Calculations on the loss of one H atom from adsorbed CH3OH to the Ru(10-15) surface, leaving CH2OH* and H*, at a CO precoverage of 8.9 per nm² (A = 1.35 nm²) with r2SCAN+rVV10//rev-vdW-DF2 (remark: the same calculation in rev-vdW-DF2 missed its lab check on clean surfaces' barriers; the barrier may be too high, as the path starts above the reactants' lowest state; the layer rearranges into a higher form than its reference, and a lower one may exist; the search may have missed a lower arrangement of the layer) yield an activation energy from the adsorbed reactant of 0.74 eV, a reverse barrier referenced to the products adsorbed separately of 0.64 eV and a coverage-induced shift of the transition-state energy from its clean-surface value, both relative to the gas phase of 0.32 eV.
Calculations on the surface reaction MoOF4_ads → MoOF3_ads + F_ads on Mo(110) with 10.7 × 10¹⁴ cm⁻² of preadsorbed Si (A = 1.12 nm²) with RPBE//rev-vdW-DF2 yield an activation energy from the adsorbed reactant of 0.14 eV and a transition-state energy relative to the gas-phase reactant of -0.09 eV.